[DFT-HSE06] B-Nb2O5 (C2/c), Cu on Nb's site, with the pure elements as reservoirs (remark: a hybrid suits this metal reservoir poorly; not checked against measurements): formation energy with Fermi level in mid gap = 9.90 eV, most stable charge with Fermi level in mid gap = -3 e, formation energy with Fermi level at valence band top (charge +3) = 7.24 eV, formation energy with Fermi level at valence band top (charge +1) = 9.25 eV, formation energy with Fermi level at valence band top (charge 0) = 10.58 eV, formation energy with Fermi level at valence band top (charge -3) = 16.02 eV
[r2SCAN+rVV10 with HSE06 band edges] BiSbTe₃ (#10), Sc substituting for Sb, atomically ordered alloy, each species in equilibrium with its pure elemental phase (remark: an unsure finite-size correction; not checked against measurements): formation energy with Fermi level in mid gap = -3.11 eV, most stable charge with Fermi level in mid gap = 0.00 e
[r2SCAN with HSE06 band edges] ordered ZnSe₀.₂₅S₀.₇₅ (#215), Rh substituting for Zn, atomically ordered alloy, each species in equilibrium with its pure elemental phase (remark: not checked against measurements): formation energy with Fermi level in mid gap = 2.52 eV, most stable charge with Fermi level in mid gap = 0.00 e
[DFT-HSE06] tellurobismuthite (Bi₂Te₃), interstitial B, chemical potentials referenced to the elemental phases (remark: a lower state may be missing; not checked against measurements): formation energy with Fermi level in mid gap = 2.13 eV, formation energy with Fermi level at valence band top (charge +3) = 0.84 eV
[r2SCAN with HSE06 band edges] ferroelectric LiNbO3 (R3c), Ba on Nb's site, with the pure elements as reservoirs (remark: not converged with the cell's size; not checked against measurements): formation energy with Fermi level in mid gap = 6.65 eV, most stable charge with Fermi level in mid gap = -3 e
[r2SCAN+rVV10 with HSE06 band edges] InP, Ce substituting for In, chemical potentials referenced to the elemental phases (remark: not checked against measurements): formation energy with Fermi level in mid gap = -0.71 eV, most stable charge with Fermi level in mid gap = 0.00 e
[rev-vdW-DF2 with HSE06 band edges] InAl3P4 (P-43m), Ta on In's site, an ordered alloy, with the pure elements as reservoirs (remark: not checked against measurements): formation energy with Fermi level in mid gap = 1.78 eV, most stable charge with Fermi level in mid gap = 1 e
[DFT-HSE06] ordered Mg₀.₅Zn₀.₅O (#26), Gd substituting for Zn, atomically ordered alloy, each species in equilibrium with its pure elemental phase (remark: the guest's 4f shell is frozen; not checked against measurements): formation energy with Fermi level in mid gap = -4.15 eV, most stable charge with Fermi level in mid gap = 1 e, formation energy with Fermi level at valence band top (charge +1) = -6.09 eV